Simulation summary

When the reaction Ru(acac)3* → Ru(acac)2* + acac* on Ru(0001) precovered with 3.1 C2H5 per nm² (1.59 nm² cell, acac: acetylacetonate) is calculated with rev-vdW-DF2 (remark: this method missed its lab check on clean surfaces' barriers; a lower path may have been missed; any barrier to entering the layer is left out; only an estimate, as no saddle converged), the energy of the transition state relative to the gas-phase reactant is -1.22 eV.

We ran r²SCAN ΔSCF on r²SCAN+rVV10 geometries on an O atom (bonded to O and Ga of the surface; accepting an H bond from O) of reacted atomic O (turned into HO2 (with OH from the slab, on Ga)) on hydroxyl-terminated beta-Ga2O3 (010) surface carrying 5.8 OH/nm² at terminal sites and 5.8 OH/nm² at bridging sites (adsorption density 0.73 nm⁻²) (remark: its lab check passed, but had no case like this; other products may be lower; less sure, as electrons probably drifted into a level that the hole pulls down) and found that its core-level O 1s binding energy (from the vacuum level of the adsorbate-free surface, calibrated to one measured line) is 537.42 eV, its core-level O 1s binding-energy shift (relative to the substrate's own line) is 1.68 eV and its final-state (screening) part of the O 1s shift (relative to the substrate's own line) is 0.63 eV.

When a defect pair of a substitutional Fe impurity at the Ga site and a substitutional O impurity at the N site in hexagonal GaN (charge +1, spin 5/2, about Cs symmetry, nucleus: Ga with 4 N at 1.94 to 1.96 Å, 3.17 Å from the atom with the most spin, mean of 2 alike) is calculated with DD-PBE0 on HSE06 geometries (remark: the isotropic part lacks core polarization), the isotropic ⁶⁹Ga hyperfine coupling a is 5.71 MHz and the axial ⁶⁹Ga hyperfine coupling b (A∥ = a + 2b) is 1.12 MHz.

We ran PBEsol on HSE06 geometries on a defect pair of a substitutional Ca impurity at the Hf site and a substitutional Nb impurity at the Hf site in monoclinic HfO2 (charge -2, spin 1/2, about C1 symmetry, nucleus: O with 1 Hf at 1.98 Å, 1 Nb at 1.99 Å and 1 Ca at 2.33 Å, 1.99 Å from the atom with the most spin) (remark: the sign means little, as η is near 1) and found that its quadrupole coupling eQVzz/h of ¹⁷O is 1.59 MHz.

When the gas-phase protolysis Pt(CH3)(cod)Cl + HCl → Pt(cod)Cl2 + CH4 (cod: 1,5-cyclooctadiene) is calculated with transition-state theory with Eckart tunneling on PW6B95-D3(BJ)//ωB97X-D3(BJ) (remark: the same calculation in ωB97M-V missed its lab check on rates), the log10 of the rate constant in cm³ molecule⁻¹ s⁻¹ (100 °C, high-pressure limit) is -25.3, the log10 of the rate constant in cm³ molecule⁻¹ s⁻¹ (200 °C, high-pressure limit) is -22.9, the log10 of the rate constant in cm³ molecule⁻¹ s⁻¹ (300 °C, high-pressure limit) is -21.3 and the log10 of the rate constant in cm³ molecule⁻¹ s⁻¹ (400 °C, high-pressure limit) is -20.2.

We ran harmonic transition-state theory on RPBE//rev-vdW-DF2 on O transfer to the surface (WOF* → WF* + O*) on the Si-terminated (112) slab of tetragonal WSi2 with a preadsorbed F layer of 9.6 atoms nm⁻² (supercell area of 1.24 nm²) (remark: the surface itself rearranges; the layer rearranges into a higher form than its reference, and a lower one may exist; the barrier may be too high, as the path starts above the reactants' lowest state; may include a further rebuilding of the surface) and found that its log10 of the forward rate constant in s⁻¹ (200 °C) is -2.7, its log10 of the forward rate constant in s⁻¹ (300 °C) is 0.1 and its log10 of the forward rate constant in s⁻¹ (400 °C) is 2.1.

When a Ga atom (bonded to 5 O; 3.74 Å from the defect) at interstitial H (charge +1; as a hydroxyl; nearest metals Ga at 2.4 Å, Ga at 2.5 Å, Ga at 2.7 Å, Ga at 2.7 Å and In at 3.5 Å) in amorphous indium-gallium oxide (1:5 In:Ga) is calculated with DFT (r2SCAN) (remark: such values missed their lab check; a learned potential made the glass; includes a lasting rearrangement of the glass), the quadrupole coupling C_Q of ⁷¹Ga is -23.0 MHz and the field-gradient asymmetry η is 0.86.

We ran DFT (r2SCAN) on an O atom (bonded to 4 In; 3.30 Å from the defect) at an O vacancy (charge 0; the missing O was bonded to 3 In and 1 Zn; nearest metals Zn at 1.6 Å, In at 2.0 Å, In at 2.0 Å, In at 2.9 Å and In at 3.1 Å) in amorphous In-Zn oxide (In:Zn = 1:1) (remark: such values missed their lab check; a learned potential made the glass) and found that its quadrupole coupling C_Q of ¹⁷O is -3.25 MHz and its field-gradient asymmetry η is 0.88.

When an O atom (bonded to 2 Ga and 1 Zn; 3.62 Å from the defect) at an O vacancy (charge 0; the missing O was bonded to 3 In; nearest metals In at 1.8 Å, In at 2.0 Å, In at 2.5 Å, Zn at 3.4 Å and Ga at 3.5 Å) in non-crystalline In–Ga–Zn oxide with [In]:[Ga]:[Zn] = 2:3:1 is calculated with DFT (r2SCAN) (remark: such values missed their lab check; a learned potential made the glass), the quadrupole coupling C_Q of ¹⁷O is 5.03 MHz and the field-gradient asymmetry η is 0.52.

When Ge located at the Σ5 (001) twist grain boundary of fcc Ir (segregation site: most open Ir, boundary area per solute atom = 0.74 nm²) is calculated with DFT (r2SCAN) (remark: this method missed its lab check), the segregation energy from a substitutional site in bulk Ir (negative if bound) is -0.32 eV.

We ran rev-vdW-DF2 with spin-orbit coupling on monolayer WS2 supported on a monolayer of polar α-phase In2Se3 (√7×√7 on 2×2 cells, rotated by 19°, the polar layer strained to fit, the polar layer's dipole away from WS2, which lies on its sixfold side) (remark: not checked against measurements; rough, as the gap is nearly or fully closed) and found that its valence band edge of WS2 relative to the vacuum below the polar layer is -4.825 eV, its conduction band offset (WS2's edge minus the polar layer's) is 1.546 eV and its conduction band edge of WS2 relative to the vacuum below the polar layer is -3.213 eV.

We ran r²SCAN ΔSCF on r²SCAN+rVV10 geometries on a C atom (bonded to 3 H and C) of intact adsorbed EtSH on clean Cu(100) (adsorption density 0.99 nm⁻²) (remark: not checked against measurements; the hole is probably overscreened in this small cell) and found that its core-level C 1s binding-energy shift (relative to C bonded to 3 H and C in gaseous EtSH, after adding the adsorbate-free surface's work function) is -0.71 eV and its final-state (screening) part of the C 1s shift (relative to C bonded to 3 H and C in gaseous EtSH, after adding the adsorbate-free surface's work function) is -1.90 eV.

When gaseous MoCp(CO)2 (name: dicarbonyl(cyclopentadienyl)molybdenum) is calculated with B2GP-PLYP-D3(BJ)//ωB97X-D3(BJ) (remark: this method's mean absolute error is over its lab check's limit), the adiabatic electron affinity is 1.86 eV.

When Zn in an interstitial position in gallium aluminum phosphide GaAl3P4 (space group P-43m, No. 215) (ordered alloy) is calculated with r²SCAN with HSE06 band edges (remark: a lower state may be missing; the guest may have taken a host atom's site), the zero phonon line (hole capture at charge 0) is 1.36 eV, the relaxation energy (hole capture at charge 0) is 0.61 eV and the emission width at 300 K (hole capture at charge 0) is 0.43 eV.

We ran CCSD(T)//ωB97X-D3(BJ) on the gas-phase DEA channel HfF4(CO) + e⁻ → HfF4⁻ + CO (remark: not checked against measurements) and found that its thermochemical threshold energy at 0 K is -0.12 eV.

We ran HSE06-D3(BJ)//r²SCAN+rVV10 on the etch step (*Si)GeCl3 → *SiCl + GeCl2(g) (GeCl2 leaving; once the site has reacted with 2 Cl2) on Cl-covered Si0.5Ge0.5(100) surface (2×1, 1 Cl on each dimer atom) (at the Ge that starts bonded to Cl at 2.18, Cl at 2.18, Cl at 2.20, Cl at 2.77 and Si at 2.53 Å, whose 2.18 Å bond breaks, whose 2.53 Å bond breaks, 1.22 nm² cell) (remark: r2SCAN+rVV10 missed its lab check on desorption; includes the strain of a crowded layer; may include the relief of strain in an etched pit; one random arrangement of the alloy; other bonds change too) and found that its reaction energy (to the separated products) is -0.33 eV and its desorption energy of the gaseous product is 0.23 eV.

We ran rev-vdW-DF2 on Nb in place of one Si atom 5.3 Å below the Si-terminated ZrSi2(021) surface (axes c < a < b, Nb relaxes off the site) and found that its height of Nb above the clean surface's top atoms is -4.39 Å, its displacement of Nb from the lattice site is 0.90 Å, its distance from Nb to the nearest Si is 2.46 Å, its distance from Nb to the nearest Zr is 2.75 Å, its Bader charge of Nb is 0.35 e and its largest displacement of a host atom is 0.30 Å.

We ran r²SCAN with a full core hole on an O atom (of a hydroxyl; neighbours Zn at 2.11 Å (which has 4 O), In at 2.17 Å (5 O), In at 2.34 Å (6 O); H at 0.980 Å; 0.98 Å from the defect) at interstitial H (charge +1; as a hydroxyl; nearest metals Zn at 2.4 Å, In at 2.5 Å, Zn at 2.7 Å, In at 2.8 Å and Ga at 2.8 Å) in non-crystalline In–Ga–Zn oxide with [In]:[Ga]:[Zn] = 3:1:2 (1 eV line broadening, absolute energy scale set by the measured peak of ZnO) (remark: not checked against measurements; a learned potential made the glass) and found that its peak cross-section of the O K-edge absorption (1st of 2 peaks) is 1.51 Mb and its peak cross-section of the O K-edge absorption (2nd of 2 peaks) is 1.39 Mb.

When an O atom (bonded to 1 Ga and 2 Zn; 3.16 Å from the defect) at an O vacancy holding one H (charge +1; as H on metal; the missing O was bonded to 1 Ga and 3 Zn; nearest metals Zn at 2.0 Å, Zn at 2.0 Å, Ga at 2.1 Å, Zn at 2.1 Å and Ga at 3.2 Å) in amorphous gallium-zinc oxide (1:1 Ga:Zn) is calculated with LAK on r²SCAN geometries (remark: such values missed their lab check; a learned potential made the glass; the sign means little, as η is near 1), the quadrupole coupling C_Q of ¹⁷O is 4.29 MHz.

We ran HSE06 on r²SCAN geometries on an O atom (bonded to 1 In and 2 Zn; 2.73 Å from the defect) at interstitial H (charge -1; as a hydroxyl; nearest metals Zn at 2.5 Å, Zn at 2.6 Å, Ga at 2.7 Å, In at 2.7 Å and In at 2.8 Å) in amorphous In-Ga-Zn oxide (In:Ga:Zn = 5:1:6) (remark: such values missed their lab check; a learned potential made the glass; it may ionize in a larger cell; metals trap two of the electrons, and in HSE06 such forms are almost never as stable as charge +1; includes a lasting rearrangement of the glass) and found that its quadrupole coupling C_Q of ¹⁷O is 4.64 MHz.

When a hydroxyl's H at interstitial H (charge -1; with two electrons trapped on metals) in non-crystalline In–Ga–Zn oxide with [In]:[Ga]:[Zn] = 1:3:2 is calculated with LAK on r²SCAN geometries (remark: such values missed their lab check, which had only other elements; a learned potential made the glass; some sites may ionize in a larger cell; some sites include a lasting rearrangement of the glass; most sites are probably less stable than at charge +1), the size of the quadrupole coupling C_Q of ²H (mean over the 4 sites where its O is bonded to 1 In and 1 Zn) is 0.255 MHz.

We ran TASK on r²SCAN+rVV10 geometries on the short-circuited RuO2(100)/Pca2_1-Hf0.5Zr0.5O2(001)/RuO2(100) heterostructure with each electrode terminated by its O plane (8 cation planes thick, ordered alloy, rutile RuO2 strained to fit the film, abrupt single-domain model, polarization counted from cubic fluorite, with 1/2 H added for each outermost cation at its top interface) (remark: not checked against measurements; an electrode reconstructed; sensitive to spin; such voltages were far off in lab checks, mostly with the wrong sign) and found that its built-in voltage (top electron barrier minus bottom, at zero displacement field) is -0.21 V.

We ran LAK on r²SCAN geometries on an O atom (bonded to 4 In; 3.41 Å from the defect) at an O vacancy (charge 0; the missing O was bonded to 2 In and 1 Ga; nearest metals In at 1.6 Å, Ga at 1.7 Å, In at 2.2 Å, In at 3.1 Å and Zn at 3.5 Å) in non-crystalline In–Ga–Zn oxide with [In]:[Ga]:[Zn] = 3:1:1 (remark: such values missed their lab check; a learned potential made the glass; the sign means little, as η is near 1) and found that its quadrupole coupling C_Q of ¹⁷O is -1.38 MHz.

We ran r²SCAN+rVV10 on a single Ti adatom on Co(0001) under 1.5% of biaxial compression (remark: not checked against measurements) and found that its hopping diffusion barrier in the easiest direction is 0.099 eV.